Formula; Case; Theory; Remark; Overall reaction energy per atom removed [eV]
α-AlF3 (11-20); reaction Al* + 3 F* + HBr(g) → Al vacancy + AlF2Br(g) + HF(g) at a top Al atom (originally bonded to 5 F), 1.39 nm² cell; rev-vdW-DF2//r²SCAN+rVV10; r2SCAN+rVV10 missed its lab check on which materials etch; 3.77